{"compound": "Y5InSe4", "space_group": "I4/m", "method": "r2SCAN+SOC", "density of states within about 0.4 eV of the Fermi energy [states/eV per atom]": 0.341}
{"compound": "rhombohedral Zn7S4Te3", "space_group": "No. 160", "system": "neutral vacant S site (Va_S) (site 2 of 4), 42-atom cell, from the pure elements", "method": "PBEsol", "E_f [eV]": 3.84}
{"compound": "tetragonal Ca2Cu3NiAs4", "space_group": "No. 115", "system": "neutral antisite Cu on the Ca sublattice (Cu_Ca), 30-atom cell", "method": "r²SCAN", "density of states within about 0.4 eV of the Fermi energy [states/eV per atom]": 0.392}
{"compound": "InGa4Sb5", "space_group": "I-4", "system": "(100) surface, 14.7 Å film", "method": "PBEsol", "electron affinity (EA) [eV]": 4.21}
{"compound": "(100) tetragonal GdPdSb2 surface", "space_group": "No. 129", "system": "8.8 Å film", "method": "HSE06", "electron work function [eV]": 3.95}
{"compound": "cubic Cu3NiTe4", "space_group": "No. 215", "method": "HSEsol", "density of states within about 0.4 eV of the Fermi energy [states/eV per atom]": 0.498}
{"compound": "SrScAg2", "space_group": "P4/mmm", "system": "Au substituting for Ag, 1 in 16", "method": "r²SCAN", "unit-cell parameter a [Å]": 3.592, "c lattice constant [Å]": 7.475, "average bond length at the dopant site (5 nearest neighbors) [Å]": 2.893, "volumetric strain based on volume per atom [%]": -0.319}
{"compound": "orthorhombic Pb2SnS3", "space_group": "No. 71", "method": "r²SCAN", "unit-cell parameter a [Å]": 4.187, "lattice constant b [Å]": 5.925, "c lattice constant [Å]": 12.57, "density [g/cm^3]": 6.704, "⟨d_NN⟩ [Å]": 2.939, "smallest interatomic separation [Å]": 2.916}
{"compound": "cubic TiNbZn4", "space_group": "No. 216", "system": "neutral vacant Zn site (Va_Zn), 24-atom cell", "method": "GAM", "density of states within about 0.4 eV of the Fermi energy [states/eV per atom]": 1.038}
{"compound": "Hf2Zr3Sb3", "space_group": "P63/mcm", "system": "neutral H interstitial, 32-atom cell, from the pure elements", "method": "HSE06", "remark": "doubtful: it includes the strain energy of another functional's geometry", "E_f [eV]": -1.01}
{"compound": "orthorhombic TiMo3", "space_group": "No. 65", "method": "r²SCAN", "unit-cell parameter a [Å]": 3.158, "lattice constant b [Å]": 4.504, "c lattice constant [Å]": 8.842, "density [g/cm^3]": 8.864, "⟨d_NN⟩ [Å]": 2.709, "smallest interatomic separation [Å]": 2.701}
{"compound": "orthorhombic BaPbHf2O6", "space_group": "No. 44", "method": "r²SCAN", "E_f [eV/atom]": -3.30}
{"compound": "Ta3Nb5C4N4", "space_group": "Cm", "system": "P substituting for N (site 4 of 4), 1 in 12", "method": "vdW-DF2", "remark": "doubtful: it includes the strain energy of another functional's geometry", "substitutional energy [eV]": 2.46}
{"compound": "(110) tetragonal Hf3Ru2Ni surface", "space_group": "No. 123", "system": "4.5 Å film", "method": "r²SCAN", "⟨d_NN⟩ [Å]": 2.573, "geometric slab thickness excluding atomic radii [Å]": 2.243, "smallest interatomic separation [Å]": 2.532}
{"compound": "Li4Ta7Nb5O32", "space_group": "P1", "method": "r²SCAN", "maximum zone-centre phonon frequency ω_max of the modelled cell [cm^-1]": 920.1, "E_mix (ref. LiNb3O8 and LiTa3O8, both P21/c) [meV atom⁻¹]": -0.520}
{"compound": "cubic GdV4Mn3O12", "space_group": "No. 204", "method": "TM", "density of states within about 0.4 eV of the Fermi energy [states/eV per atom]": 0.581, "spin polarisation in the vicinity of the Fermi level [%]": 27.75, "largest atomic spin magnetic moment [μB]": 6.804}